- CsSn₉Se₁₈ (P3̄m1): r2SCAN+rVV10 volume 35.9 Å³ per atom